Simulation summary

Within PBEsol, the Pd-Ag compound PdAg in Pmmn, orthorhombic is found to have a density of states within about 0.2 eV of the Fermi level of 0.609 states/eV per atom, a shear modulus (Hill average) of 50.58 GPa, a Young's modulus (Hill average) of 137.1 GPa, a Poisson's ratio (Hill average) of 0.355, a longitudinal speed of sound in a polycrystal of 4.431 km/s and a transverse speed of sound in a polycrystal of 2.101 km/s.

LiHgBiF6 (lithium mercury bismuth fluoride) in P3, trigonal was studied in mBJ, where its calculated band gap equals 5.2 eV.

Within r²SCAN, Sr3Al2O6 in I4/mmm is found to have a lattice constant a of 3.751 Å, a lattice constant c of 20.22 Å, a density of 4.821 g/cm³, a mean distance to the nearest neighbour of 2.038 Å, a shortest distance from O to its first shell of neighbours of 1.796 Å and a longest distance from O to its first shell of neighbours of 1.911 Å.

Within vdW-DF3-opt1, the Mg-Nb-Zr compound Mg2Nb2Zr in I4/mmm, tetragonal is found to have a volume of 20 Å³/atom.